DFT results

Crystal; Space group; Case; Theory; Result; experiment
Ba2CaMnSe4; P2/m; -; DFT (r2SCAN); volume per atom 29.4 Å3/atom; -
Re5B7; P-6m2; no spin; DFT (r2SCAN); "crystal density 14.18 g/cc; cohesive energy per atom 7.15 eV/atom; density of states at the Fermi energy 0.323 per eV per atom"; -
tetragonal sodium alanate; -; -; DFT (r2SCAN); net magnetization 0.00 Bohr magnetons per atom; -
AgGeSn2Ta2TiZn; P4; -; DFT (r2SCAN); net magnetization 0.03 Bohr magnetons per atom; -
ThFe2GeC; P63/mmc; -; DFT (r2SCAN); net magnetization 0.00 Bohr magnetons per atom; -
Zr3O5Se; R-3m; -; r2SCAN+rVV10; "shear modulus of elasticity 50 GPa; Young modulus 128 GPa"; -
tetragonal thallium indium diselenide; -; -; r2SCAN+rVV10; total (electronic + ionic) dielectric constant 29.1; -
BNPa; Cmcm; -; DFT (r2SCAN); bulk elastic modulus 238 GPa; -
beryllium arsenide; Ia-3; -; DFT (r2SCAN); calculated energy band gap 1.08 eV; -
Ti2O3; Fddd; -; r2SCAN+U; formation energy -3.07 eV/atom; Ti2O3 (trigonal, R-3c): formation enthalpy = -3.153 eV/atom (298 K)
Mo6AgC; R-3m; -; DFT (r2SCAN); volume per atom 15.1 Å3/atom; -
Se4TeTi2V; P-1; -; r2SCAN+rVV10; volume per atom 22.3 Å3/atom; -
ArSe2; P21; -; r2SCAN+rVV10; net magnetization 0.00 Bohr magnetons per atom; -
AlRhSr; P3m1; -; DFT (r2SCAN); volume per atom 27.1 Å3/atom; -
MoN5Zr3; Pmc21; -; DFT (r2SCAN); "crystal density 6.91 g/cc; decomposition energy (negative if stable) 59 meV atom⁻¹; cohesive energy per atom 6.66 eV/atom; density of states at the Fermi energy 0.18 per eV per atom"; -
ScGa3O6; P-1; -; DFT (r2SCAN); net magnetization 0.00 Bohr magnetons per atom; -